formula	symmetry	measured	method	m*_DOS,e [m_e]	minimum directional electron effective mass [m_e]	largest principal value of the conduction-band effective mass tensor [m_e]	splitting between the lowest and next conduction bands at the conduction band minimum [eV]	valence-band DOS effective mass [m_e]	mh* along the lightest direction [m_e]
anti-Ruddlesden-Popper Ca4Sb2O	-	-	r2SCAN+rVV10	0.32	0.19	1.06	0.57	0.89	0.41
zinc-blende GaP	#216	electron mass 0.34 m_e (minimum on [100] axis, liquid-helium temperature), hole mass 0.5 m_e (mean value)	r²SCAN	1.299	0.34	0.34	0.58	1.392	0.406